Computed values

According to r2SCAN+rVV10, ZnSbCl₇ (space group C2/m, No. 12) has a calculated E_g^dir of 2.10 eV.